Calculated properties

crystal & symmetry & functional & result \\
\hline
Ca2Ni4Ge3P & P4mm & r²SCAN & energy of formation -0.65 eV/atom \\
olivine FePO4 & Pnma & r²SCAN+U & nearest neighbours (P–O) 1.52 Å; nearest neighbours (Fe–O) 1.90 Å \\
Sr6Zn5Ga & Cmmm & r²SCAN & volume 29.3 Å³/atom \\
ordered Hf0.25Ti0.75 & Pmmn & r²SCAN & energy of formation 0.03 eV/atom \\
Rb3NdAc2S6 & C2/m & r²SCAN+rVV10 & electrons per atom (filled shells, S 3p) 4.9; band centre from the valence band top (filled shells, S 3p) -0.90 eV \\
LaCoN3 & C2/m & r²SCAN & electrons per atom (filled shells, N 2p) 3.4; band centre from the valence band top (filled shells, N 2p) -5.59 eV \\
weberite-type Gd3TaO7 & C222_1 & r²SCAN & gap slope with pressure -1.7 meV/GPa; calculated gap slope with log volume 0.23 eV; log moment slope with log volume 0.03; hydrostatic bulk modulus 137 GPa \\
C26H20N2 & C2 & r²SCAN+rVV10 & field gradient Vzz (N) -8.99 ×10²¹ V/m²; field gradient's asymmetry (N) 0.16; quadrupole coupling size (N) 4.45 MHz; highest NQR line (N) 3.51 MHz \\